Calculated properties

Compound & Space group & System & Functional & Workfunction [eV] \\
\hline
W$_{3}$Mo$_{4}$ & C2/m & (110) slab, 4.3 Å thick & DFT-PBEsol & 4.5 \\
Fe$_{2}$CoNi & P4/mmm & (110) slab, 6.1 Å thick & DFT-PBE & 4.5 \\
Ni$_{3}$Al$_{4}$ & C2/m & (001) slab, 13.6 Å thick & DFT (LDA) & 4.3 \\
WGeSi & I4mm & (100) slab, 4.9 Å thick & DFT-PBE & 4.8 \\